r²SCAN predicts that rhombohedral Ba2 Ca1 O8 V2 (R3̄m, #166) has a mean electron effective mass of 1.98 electron masses.